DFT results

formula  space group  method  result
NaErO₂  C2/c, monoclinic  DFT-r2SCAN  elastic tensor component C46 -10.7 GPa
Y2Fe2RhIr2B4  Fmmm  DFT-r2SCAN  mean atomic volume 13 A^3/atom
BaSnV2O8  C2/m  r2SCAN shifted to the HSE06 gap  static refractive index n(0) 1.90; ε_∞ 3.59; real refractive index (589 nm) 1.94; zero-frequency electronic birefringence Δn(0) 0.093; birefringence Δn at 589 nm 0.099; Abbe number V_d 29
C₃₅H₃₀BrFN₄O₄  P1, triclinic  r2SCAN+rVV10  electron density-of-states effective mass 7.5 mₑ; 300 K effective density of conduction-band states N_C 5.2e+20 per cm³; energy of the next conduction band above the lowest one 1.07 eV; m_h* 22 mₑ; density of states effective mass of holes 9.8 mₑ; effective valence band density of states (300 K) 7.7e+20 per cm³
Sc5CBi2Sb  P4/mmm  DFT-r2SCAN  density of states at the Fermi level with spin-orbit coupling 0.67 per eV per atom
SrAgAuGa2  Imm2  DFT-r2SCAN  enthalpy of formation -0.5 eV/atom
Ti₃TaGe₂C₂  P3m1, trigonal  DFT-r2SCAN  Ti 3d orbital occupancy per atom 2.9; titanium 3d band centre (filled states only, Fermi level at zero) -2.78 eV; Ta 5d orbital occupancy per atom 4.0; Ge 4s orbital occupancy per atom 1.5; germanium 4s band centre (filled states only, Fermi level at zero) -8.98 eV; Ge 4p orbital occupancy per atom 2.9
Cs₃Rb₂PuF₉  P3̄m1, trigonal  r2SCAN+U  plutonium site moment 3.50 μ_B
Hf₆RhAl₂  P6̄2m, hexagonal  DFT-r2SCAN  CIE L* 76; CIE 1976 a* coordinate -1; CIE 1976 b* coordinate 0.00; C*_ab 1
SrAg₁₀Ga₂  Fmmm, orthorhombic  DFT-r2SCAN  Bader volume averaged over Sr sites 19.0 Å^3; Bader volume averaged over Ag sites 19.3 Å^3; Bader volume averaged over Ga sites 16.2 Å^3
VFe₈  I4/mmm, tetragonal  DFT-r2SCAN  theoretical band gap 0.0 eV
Ba₃Sr₃Ag₂Au  P6̄2m, hexagonal  DFT-r2SCAN  Ba 5p orbital occupancy per atom 6.0; barium 5p band centre (filled states only, Fermi level at zero) -14.57 eV; Ag 4d orbital occupancy per atom 9.9; silver 4d band centre (filled states only, Fermi level at zero) -4.84 eV; Au 5d orbital occupancy per atom 9.9; gold 5d band centre (filled states only, Fermi level at zero) -4.57 eV